Computed values

Calculations on a neutral Pd-on-Sc antisite (Pd<sub>Sc</sub>) in Sc<sub>3</sub>Pd<sub>2</sub>Al<sub>3</sub>Si (P31m, No. 157) (54 atoms per supercell) with r2SCAN meta-GGA yield a mean radial shift ⟨Δr⟩ of the defect's first neighbours (negative if inward) of -0.049 Å and a largest displacement of a host atom of 0.209 Å.